Simulation summary

* ZrMoS4, 2D slab, under an in-plane biaxial strain of +0.5%: DFT-PBEsol average distance from each atom to its closest neighbor 2.440 Å, vertical distance between the top and bottom atoms 3.171 Å, shortest Zr–X distance (X in the first shell) 2.517 Å, maximum first-shell bond length around zirconium 2.600 Å
* CdF2 in P42/mnm, no. 136: PBE+D3(BJ) (remark: doubtful) average distance from each atom to its closest neighbor 2.232 Å, c 3.555 Å, mean distance d_avg of the 2 nearest atoms from the Cd site 2.232 Å
* Cd3In in Immm, no. 71, +1.6% axial strain along [100] at fixed cross-section: DFT-PBEsol average distance from each atom to its closest neighbor 2.972 Å, shortest In–X distance (X in the first shell) 2.972 Å, maximum first-shell bond length around indium 3.249 Å
* α-PbF2 in Pnma, +1% biaxial strain in the (010) plane, other dimensions held: DFT-PBEsol average distance from each atom to its closest neighbor 2.419 Å, shortest Pb–X distance (X in the first shell) 2.401 Å, maximum first-shell bond length around lead 2.637 Å
* Pt2GaSb in Pmn21, no. 31, (001) in-plane biaxial strain of +2.4%, no out-of-plane cell relaxation: DFT-PBEsol average distance from each atom to its closest neighbor 2.611 Å, shortest Sb–X distance (X in the first shell) 2.686 Å, maximum first-shell bond length around antimony 2.889 Å
* ordered ReS1.5Se0.5, 2D slab: DFT-r2SCAN average distance from each atom to its closest neighbor 2.407 Å, vertical distance between the top and bottom atoms 3.331 Å, lattice constant a 3.065 Å, lattice constant b 5.823 Å, mean distance d_avg of the 6 nearest atoms from the Re site 2.438 Å
* VMo2N3 in P-6m2, no. 187, using the TiMo2N3 cell parameters: DFT-PBEsol average distance from each atom to its closest neighbor 2.135 Å, mean distance d_avg of the 6 nearest atoms from the V site 2.091 Å
* Sn6S3Se2Te in P2/m, no. 10, using the Pb6S3Se2Te cell parameters: DFT-PBEsol average distance from each atom to its closest neighbor 2.949 Å, mean distance d_avg of the 6 nearest atoms from the Sn site 3.037 Å
* SnZn3Zr4O12 in Im-3, no. 204, using the SnZn3Ti4O12 cell parameters: DFT-PBEsol average distance from each atom to its closest neighbor 1.967 Å, mean distance d_avg of the 6 nearest atoms from the Zr site 2.006 Å
* NbSTe in P-6m2, no. 187, strained +1.2% in shear between [1-100] and [0001]: r2SCAN+D3(BJ) average distance from each atom to its closest neighbor 2.638 Å, shortest Nb–X distance (X in the first shell) 2.502 Å, maximum first-shell bond length around niobium 2.777 Å
* Cu3S2Se in P-6m2, no. 187, +2.4% axial strain along [0001] at fixed cross-section: DFT-PBEsol average distance from each atom to its closest neighbor 2.253 Å, shortest S–X distance (X in the first shell) 2.190 Å, maximum first-shell bond length around sulfur 2.357 Å
* Ga2Al2SnO8 in C2/m, no. 12, (001) in-plane biaxial strain of +2%, no out-of-plane cell relaxation: DFT-PBEsol average distance from each atom to its closest neighbor 1.892 Å, shortest Al–X distance (X in the first shell) 1.903 Å, maximum first-shell bond length around aluminum 2.069 Å
* heazlewoodite-type Ni3Se2, (0001) in-plane biaxial strain of -1.5%, no out-of-plane cell relaxation: DFT-PBEsol average distance from each atom to its closest neighbor 2.305 Å, shortest Se–X distance (X in the first shell) 2.305 Å, maximum first-shell bond length around selenium 2.359 Å
* CdSiSb2 in P4/mmm, no. 123, using the CuSiSb2 cell parameters: DFT-PBEsol average distance from each atom to its closest neighbor 2.890 Å, mean distance d_avg of the 8 nearest atoms from the Cd site 3.063 Å
* WCrO6 in P4/mmm, no. 123, using the WMoO6 cell parameters: DFT-PBEsol average distance from each atom to its closest neighbor 1.881 Å, mean distance d_avg of the 6 nearest atoms from the Cr site 1.882 Å
* WSSe, sheet, -2% biaxial strain in its plane: DFT-PBEsol average distance from each atom to its closest neighbor 2.431 Å, vertical distance between the top and bottom atoms 3.293 Å, shortest W–X distance (X in the first shell) 2.392 Å, maximum first-shell bond length around tungsten 2.509 Å